## Ba24 O72 Pt3 Sn1 Ti20 (space group P3m1)
r2SCAN meta-GGA results
ρ: 6.31 g/cm³
formation energy with respect to competing phases: 4 meV/atom
atomisation energy per atom: 6.22 eV atom⁻¹

## N8 Nb7 O24 Sb1 Sr16 (space group Amm2)
r2SCAN meta-GGA results
ρ: 5.35 g/cm³
formation energy with respect to competing phases: 15 meV/atom
atomisation energy per atom: 5.87 eV atom⁻¹

## Sr3Al2As4 (space group C2/c)
r2SCAN meta-GGA results
ρ: 4.22 g/cm³
formation energy with respect to competing phases: -39 meV/atom
atomisation energy per atom: 3.84 eV atom⁻¹
experimental value: density = 4.259 g/cm³ (monoclinic, 200 K, from X-ray cell)

## As1 Hf1 Se1 (space group Immm)
r2SCAN+rVV10 results
ρ: 9.24 g/cm³
formation energy with respect to competing phases: -8 meV/atom
atomisation energy per atom: 5.39 eV atom⁻¹
DOS at the Fermi level: 0.13 per eV per atom

## Al1 Rh5 Ti2 (space group Pbam)
r2SCAN meta-GGA results
ρ: 9.49 g/cm³
formation energy with respect to competing phases: -29 meV/atom
atomisation energy per atom: 5.93 eV atom⁻¹
DOS at the Fermi level: 0.54 per eV per atom

## Bi3AsSe3 (space group R3m)
r2SCAN meta-GGA results
ρ: 7.49 g/cm³
formation energy with respect to competing phases: 21 meV/atom
atomisation energy per atom: 2.76 eV atom⁻¹

## C3 In1 Zr4 (space group P63/mmc)
r2SCAN meta-GGA results
ρ: 6.79 g/cm³
formation energy with respect to competing phases: 0 meV/atom
atomisation energy per atom: 6.93 eV atom⁻¹
DOS at the Fermi level: 0.21 per eV per atom

## Lu2TlC (space group P63/mmc)
r2SCAN meta-GGA results
ρ: 11.20 g/cm³
formation energy with respect to competing phases: -15 meV/atom
atomisation energy per atom: 5.15 eV atom⁻¹
DOS at the Fermi level: 0.38 per eV per atom

## Ni1 P1 Sm1 (space group P63/mmc)
r2SCAN meta-GGA results
ρ: 7.51 g/cm³
formation energy with respect to competing phases: 7 meV/atom
DOS at the Fermi level: 0.57 per eV per atom

## Ba1 Mn1 O6 Te1 (space group P312)
r2SCAN meta-GGA results
ρ: 5.25 g/cm³
formation energy with respect to competing phases: -66 meV/atom
atomisation energy per atom: 4.76 eV atom⁻¹

## Cd2 Mg1 Se4 Zn1 (space group I-42m)
r2SCAN+rVV10 results
ρ: 4.99 g/cm³
formation energy with respect to competing phases: 16 meV/atom
atomisation energy per atom: 3.04 eV atom⁻¹

## RuRh (space group P-6m2)
r2SCAN meta-GGA results
ρ: 12.46 g/cm³
formation energy with respect to competing phases: 40 meV/atom
atomisation energy per atom: 5.84 eV atom⁻¹
DOS at the Fermi level: 1.05 per eV per atom

## Al1 N2 Ti1 (space group R-3m)
DFT-LDA results
ρ: 4.95 g/cm³
formation energy with respect to competing phases: 176 meV/atom
DOS at the Fermi level: 0.31 per eV per atom

## Be1 Cd3 S4 (space group P-43m)
r2SCAN+rVV10 results
ρ: 4.51 g/cm³
formation energy with respect to competing phases: 46 meV/atom
atomisation energy per atom: 3.36 eV atom⁻¹

## CuRhSnS4 (space group Imma)
r2SCAN+rVV10 results
ρ: 5.32 g/cm³
formation energy with respect to competing phases: -67 meV/atom
atomisation energy per atom: 4.28 eV atom⁻¹

## Er1 Mg1 Ni1 (space group P-62m)
r2SCAN meta-GGA results
ρ: 7.16 g/cm³
formation energy with respect to competing phases: 49 meV/atom
DOS at the Fermi level: 0.81 per eV per atom

## strontium metasilicate (SrSiO3) (space group Pm-3m)
r2SCAN+rVV10 results
ρ: 5.59 g/cm³
formation energy with respect to competing phases: 225 meV/atom
atomisation energy per atom: 6.15 eV atom⁻¹
experimental value: SrSiO3 (hexagonal SrSiO3): density = 3.65 g/cm³ (single crystal)

## LiNbO3-type zinc metatitanate
r2SCAN meta-GGA results
ρ: 5.22 g/cm³
formation energy with respect to competing phases: 35 meV/atom
atomisation energy per atom: 5.56 eV atom⁻¹
experimental value: ZnTiO3 (R-3): density = 5.12 g/cm³ (298 K)

## Rb1 S4 Se1 (space group P-1)
r2SCAN+rVV10 results
ρ: 2.90 g/cm³
formation energy with respect to competing phases: 53 meV/atom
atomisation energy per atom: 3.00 eV atom⁻¹

## copper scandium oxide (CuScO2) (space group R-3m)
r2SCAN meta-GGA results
ρ: 5.42 g/cm³
atomisation energy per atom: 5.71 eV atom⁻¹

## MoPt2-type VPt2
r2SCAN meta-GGA results
ρ: 16.78 g/cm³
formation energy with respect to competing phases: -40 meV/atom
atomisation energy per atom: 5.96 eV atom⁻¹
DOS at the Fermi level: 0.55 per eV per atom

## Er1 Pd3 Zn2 (space group P63/mmc)
r2SCAN meta-GGA results
ρ: 10.27 g/cm³
formation energy with respect to competing phases: 5 meV/atom
DOS at the Fermi level: 0.46 per eV per atom

## Cs4 P8 Pr1 S28 Sc3 (space group C2)
HSEsol results
ρ: 2.76 g/cm³
formation energy with respect to competing phases: 15 meV/atom

## B1 Hf2 In1 (space group P63/mmc)
r2SCAN meta-GGA results
ρ: 10.57 g/cm³
formation energy with respect to competing phases: 61 meV/atom
atomisation energy per atom: 5.87 eV atom⁻¹
DOS at the Fermi level: 0.48 per eV per atom

## C2 Cr4 Ga1 Zn1 (space group P-6m2)
r2SCAN meta-GGA results
ρ: 6.38 g/cm³
formation energy with respect to competing phases: 39 meV/atom
atomisation energy per atom: 4.22 eV atom⁻¹
DOS at the Fermi level: 0.30 per eV per atom

## chalcopyrite lithium aluminum ditelluride
r2SCAN+rVV10 results
ρ: 4.03 g/cm³
formation energy with respect to competing phases: -56 meV/atom
atomisation energy per atom: 3.41 eV atom⁻¹

## La1 O8 Ru1 Sr3 Zn1 (space group Amm2)
r2SCAN+rVV10 results
ρ: 6.02 g/cm³
formation energy with respect to competing phases: -15 meV/atom
atomisation energy per atom: 5.56 eV atom⁻¹

## Sc5C2N2 (space group R-3m), no spin
r2SCAN meta-GGA results
ρ: 3.70 g/cm³
atomisation energy per atom: 6.17 eV atom⁻¹
DOS at the Fermi level: 0.445 per eV per atom

## Gd4As3 (space group I-43d)
r2SCAN+rVV10 results
ρ: 8.38 g/cm³
formation energy with respect to competing phases: 3 meV/atom
atomisation energy per atom: 5.27 eV atom⁻¹
DOS at the Fermi level: 0.13 per eV per atom

## Ca1 Ge1 O5 Sn1 (space group P-1)
r2SCAN meta-GGA results
ρ: 5.06 g/cm³
formation energy with respect to competing phases: -17 meV/atom
atomisation energy per atom: 5.23 eV atom⁻¹

## Pd40 Sn8 Ta1 Y7 (space group I4/mmm)
r2SCAN meta-GGA results
ρ: 10.00 g/cm³
formation energy with respect to competing phases: 20 meV/atom
atomisation energy per atom: 4.74 eV atom⁻¹
DOS at the Fermi level: 0.19 per eV per atom

## As1 K1 O4 Zn1 (space group I-4)
r2SCAN+rVV10 results
ρ: 3.44 g/cm³
formation energy with respect to competing phases: 57 meV/atom
atomisation energy per atom: 4.15 eV atom⁻¹